According to r²SCAN, InO4Ru (P21/c, No. 14) has a mean Bader charge (In) of 2.03 e, a mean Bader charge (Ru) of 2.18 e and a mean Bader charge (O) of -1.05 e.
At the r2SCAN+rVV10 level, C10H26Cl2N6NiO8 (P-1, No. 2) shows a mean Bader charge (N) of -1.32 e, a mean Bader charge (H) of 0.39 e, a mean Bader charge (Ni) of 1.38 e, a mean Bader charge (C) of 0.77 e, a mean Bader charge (O) of -1.24 e and a mean Bader charge (Cl) of -0.76 e.